Simulation summary

At the r²SCAN level, an In atom (bonded to 4 O and 1 H; to 5 O without the defect; 1.98 Å from the defect) at an O vacancy holding two H (charge 0; as two H on metals; the missing O was bonded to 2 In and 1 Ga; nearest metals Ga at 1.7 Å, In at 2.0 Å, In at 2.4 Å, Ga at 3.3 Å and Zn at 3.8 Å) in amorphous InGaZnO4 of low density (4.75 g/cm³) (remark: such values missed their lab check, which had only other elements; a learned potential made the glass) shows a ¹¹⁵In C_Q of -131 MHz and a η (EFG) of 0.50.